DFT results

Cd5S2Se3 (C2/m), +4.5% shear strain between [100] and [010] / PBE+D3 / DOS within ~0.2 eV of EF 0.102 states/eV per atom
rhombohedral CaHfH6 (R-3m) / PBE+SOC / DOS within ~0.2 eV of EF 0.054 states/eV per atom
bcc Nb / LAK / DOS within ~0.2 eV of EF 1.521 states/eV per atom / mean magnitude of the group velocity on the Fermi surface 5.465 10⁵ m/s
rhombohedral InGaNAs (R3m), -2% [0001] uniaxial strain / DFT (r2SCAN) / DOS within ~0.2 eV of EF 0.070 states/eV per atom
gamma-TiCu (P4/nmm) / DFT (PBE) / DOS within ~0.2 eV of EF 0.625 states/eV per atom / mean magnitude of the group velocity on the Fermi surface 3.757 10⁵ m/s
TiVSi2 (R-3m), on the lattice of TiTaSi2 / DFT (PBEsol) / DOS within ~0.2 eV of EF 0.771 states/eV per atom / mean magnitude of the group velocity on the Fermi surface 2.550 10⁵ m/s / Drude ħω_p (rms average over x, y and z) 2.994 eV / Drude ħω_p (ab-plane component) 3.237 eV / ħω_p,c 2.435 eV / orientation-averaged ρλ product 14.99 10⁻¹⁶ Ω m²
B2 CoFe, at 3 GPa / DFT (PBE) / DOS within ~0.2 eV of EF 0.609 states/eV per atom / mean magnitude of the group velocity on the Fermi surface 4.422 10⁵ m/s / spin polarisation in the vicinity of the Fermi level -51.24 % / maximum spin magnetic moment on a single atom 2.907 μB; vs experimental value: CoFe (Pm-3m) at ambient pressure: ordered moment = 2.9 μB (for Fe, ordered alloy, neutron diffraction and magnetometer)
tetragonal RuNiAl2 (P4/mmm) / DFT (PBEsol) / DOS within ~0.2 eV of EF 0.359 states/eV per atom / mean magnitude of the group velocity on the Fermi surface 5.232 10⁵ m/s